DFT results

At the DD-PBE0 on HSE06 geometries level, the Y_Hf-H_i complex in ordered Hf0.5Zr0.5O2 in Pc (polar orthorhombic phase, Hf and Zr in alternate (001) planes, charge +1, spin 1/2, about C1 symmetry, nucleus: O with 2 Zr at 2.08 to 2.15 Å, 1 Hf at 2.17 Å and 1 Y at 3.06 Å, 2.74 Å from the atom with the most spin) shows a ¹⁷O hyperfine coupling (A_xx + A_yy + A_zz)/3 of -6.78 MHz, a ¹⁷O anisotropic HFCC A_aniso (A∥ = A_iso + 2A_aniso) of -7.81 MHz, a ¹⁷O quadrupole coupling constant of 0.67 MHz and a Voronoi spin population of the atom of 0.045 electrons.
At the r2SCAN on HSE06 geometries level, the Co_Hf defect in hafnon (hafnium silicate) (charge -3, spin 1, about C2v symmetry, nucleus: O with 1 Si at 1.63 Å and 2 Hf at 2.05 to 2.38 Å, 4.57 Å from the atom with the most spin, mean of 2 alike) (remark: in a test radical the isotropic part was over 25% off the all-electron value) shows a ¹⁷O hyperfine coupling (A_xx + A_yy + A_zz)/3 of -1.68 MHz and a ¹⁷O anisotropic HFCC A_aniso (A∥ = A_iso + 2A_aniso) of -0.20 MHz.
At the HSE06 level, the N_C-O_C complex in cubic diamond (carbon) (charge 0, spin 1/2, about Cs symmetry, nucleus: O with 2 C at 1.39 Å, part of the defect, 2.01 Å from the atom with the most spin) shows a ¹⁷O hyperfine coupling (A_xx + A_yy + A_zz)/3 of -214 MHz, a ¹⁷O anisotropic HFCC A_aniso (A∥ = A_iso + 2A_aniso) of -14.8 MHz, a ¹⁷O quadrupole coupling constant of -12.9 MHz, a η of 0.80, a Voronoi spin population of the atom of 0.102 electrons and a spin-up minus spin-down s occupation in the atom's PAW sphere of 0.022 electrons.
At the PBEsol on HSE06 geometries level, the Ge_Zr-Ge_Zr complex in monoclinic zirconia in P2_1/c (charge -1, spin 1/2, about C1 symmetry, nucleus: O with 1 Ge at 1.83 Å and 2 Zr at 2.11 to 2.18 Å, 1.83 Å from the atom with the most spin) (remark: this charge is never the stable one) shows a ¹⁷O hyperfine coupling (A_xx + A_yy + A_zz)/3 of -47.2 MHz, a ¹⁷O anisotropic HFCC A_aniso (A∥ = A_iso + 2A_aniso) of -10.5 MHz, a ¹⁷O quadrupole coupling constant of -4.55 MHz and a Voronoi spin population of the atom of 0.067 electrons.
At the PBEsol on HSE06 geometries level, the Ti_Hf-V_O complex in polar orthorhombic hafnium oxide in Pca2_1 (charge -1, spin 1/2, on the O site with 4 Hf at a mean 2.18 Å, about C1 symmetry, nucleus: O with 1 Ti at 2.09 Å and 3 Hf at 2.15 to 2.27 Å, 2.09 Å from the atom with the most spin) (remark: the electron may be partly the host's own) shows a ¹⁷O hyperfine coupling (A_xx + A_yy + A_zz)/3 of 2.38 MHz, a ¹⁷O anisotropic HFCC A_aniso (A∥ = A_iso + 2A_aniso) of -1.91 MHz and a Voronoi spin population of the atom of 0.016 electrons.
At the PBEsol on HSE06 geometries level, the Ga_Si-Cu_i complex in α-quartz silica in P3_221 (charge +1, spin 1/2, about C1 symmetry, nucleus: O with 1 Si at 1.64 Å, 1 Cu at 1.85 Å and 1 Ga at 1.91 Å, 1.85 Å from the atom with the most spin) shows a ¹⁷O hyperfine coupling (A_xx + A_yy + A_zz)/3 of -24.7 MHz, a ¹⁷O anisotropic HFCC A_aniso (A∥ = A_iso + 2A_aniso) of -18.4 MHz, a ¹⁷O quadrupole coupling constant of 5.26 MHz and a Voronoi spin population of the atom of 0.108 electrons.
According to DD-PBE0 on HSE06 geometries, the Li_Zn-Na_Zn complex in ZnO (zinc oxide) (charge -1, spin 1/2, about C1 symmetry, nucleus: O with 4 Zn at 1.95 to 1.99 Å, 3.0 Å from the atom with the most spin) has a ¹⁷O hyperfine coupling (A_xx + A_yy + A_zz)/3 of -1.78 MHz, a ¹⁷O anisotropic HFCC A_aniso (A∥ = A_iso + 2A_aniso) of -4.80 MHz, a ¹⁷O quadrupole coupling constant of -0.44 MHz and a Voronoi spin population of the atom of 0.025 electrons.
At the DD-PBE0 on HSE06 geometries level, the Ti_Mg-V_O complex in MgO (magnesium oxide) (charge 0, spin 1, about C4v symmetry, nucleus: O with 5 Mg at 2.08 to 2.12 Å and 1 Ti at 2.14 Å, 2.14 Å from the atom with the most spin, mean of 4 alike) shows a ¹⁷O hyperfine coupling (A_xx + A_yy + A_zz)/3 of -0.61 MHz, a ¹⁷O anisotropic HFCC A_aniso (A∥ = A_iso + 2A_aniso) of -2.45 MHz, a ¹⁷O quadrupole coupling constant of 0.69 MHz and a Voronoi spin population of the atom of 0.038 electrons.
At the DD-PBE0 on HSE06 geometries level, Au on Al's site in alpha-Al2O3 in R-3c (charge +1, spin 1/2, about C1 symmetry, nucleus: O with 3 Al at 1.90 to 2.08 Å and 1 Au at 2.01 Å, 2.01 Å from the atom with the most spin) shows a ¹⁷O hyperfine coupling (A_xx + A_yy + A_zz)/3 of -13.6 MHz, a ¹⁷O anisotropic HFCC A_aniso (A∥ = A_iso + 2A_aniso) of -6.24 MHz, a ¹⁷O quadrupole coupling constant of -6.88 MHz and a Voronoi spin population of the atom of 0.029 electrons.
At the r2SCAN on HSE06 geometries level, N on O's site next to Sn on Ga's site in beta-Ga2O3 in C2/m (charge +1, spin 1/2, on the Ga site with 6 O at a mean 2.00 Å and the O site with 3 Ga at a mean 1.87 Å, about Cs symmetry, nucleus: O with 3 Ga at 1.85 to 1.98 Å, 2.66 Å from the atom with the most spin) (remark: in a test radical the isotropic part was over 25% off the all-electron value) shows a ¹⁷O hyperfine coupling (A_xx + A_yy + A_zz)/3 of -26.7 MHz and a ¹⁷O anisotropic HFCC A_aniso (A∥ = A_iso + 2A_aniso) of -12.3 MHz.
According to PBEsol on HSE06 geometries, the V_O defect in rutile titanium dioxide (charge 0, spin 1, about C1 symmetry, nucleus: O with 3 Ti at 1.88 to 1.98 Å, 8.35 Å from the atom with the most spin) has a ¹⁷O hyperfine coupling (A_xx + A_yy + A_zz)/3 of 2.28 MHz, a ¹⁷O anisotropic HFCC A_aniso (A∥ = A_iso + 2A_aniso) of -1.15 MHz and a Voronoi spin population of the atom of 0.015 electrons.
According to r2SCAN on HSE06 geometries, the As_Ge-F_O complex in rutile germanium dioxide (charge +1, spin 1/2, about Cs symmetry, nucleus: O with 3 Ge at 1.87 to 1.91 Å, 4.33 Å from the atom with the most spin, mean of 2 alike) (remark: this charge is never the stable one; in a test radical the isotropic part was over 25% off the all-electron value) has a ¹⁷O hyperfine coupling (A_xx + A_yy + A_zz)/3 of -16.2 MHz and a ¹⁷O anisotropic HFCC A_aniso (A∥ = A_iso + 2A_aniso) of -1.86 MHz.
According to HSE06, the Ir_In defect in bixbyite indium oxide in Ia-3 (charge +2, spin 1, on the In site with 6 O at a mean 2.18 Å, about Ci symmetry, nucleus: O with 1 Ir at 2.02 Å and 3 In at 2.22 to 2.28 Å, 2.02 Å from the atom with the most spin, mean of 2 alike) has a ¹⁷O hyperfine coupling (A_xx + A_yy + A_zz)/3 of -0.25 MHz, a ¹⁷O anisotropic HFCC A_aniso (A∥ = A_iso + 2A_aniso) of -2.28 MHz, a ¹⁷O quadrupole coupling constant of -5.34 MHz, a η of 0.46, a Voronoi spin population of the atom of 0.018 electrons and a site-projected net spin of p character (PAW sphere) of 0.006 electrons.
At the HSE06 level, the Hf_Y-N_O complex in cubic yttrium oxide in Ia-3 (charge +1, spin 1/2, on the Y site with 6 O at a mean 2.28 Å, about C1 symmetry, nucleus: O with 4 Y at 2.21 to 2.34 Å, 4.66 Å from the atom with the most spin) shows a ¹⁷O hyperfine coupling (A_xx + A_yy + A_zz)/3 of -4.96 MHz, a ¹⁷O anisotropic HFCC A_aniso (A∥ = A_iso + 2A_aniso) of -2.16 MHz, a ¹⁷O quadrupole coupling constant of -0.82 MHz, a η of 0.65, a Voronoi spin population of the atom of 0.012 electrons and a spin-up minus spin-down s occupation in the atom's PAW sphere of 0.001 electrons.
According to DD-PBE0 on HSE06 geometries, Tc on Sn's site in rutile SnO2 in P42/mnm (charge 0, spin 3/2, about D2h symmetry, nucleus: O with 3 Sn at 2.06 Å, 4.26 Å from the atom with the most spin, mean of 8 alike) has a ¹⁷O hyperfine coupling (A_xx + A_yy + A_zz)/3 of -0.56 MHz, a ¹⁷O anisotropic HFCC A_aniso (A∥ = A_iso + 2A_aniso) of -0.21 MHz, a ¹⁷O quadrupole coupling constant of 6.65 MHz and a Voronoi spin population of the atom of 0.002 electrons.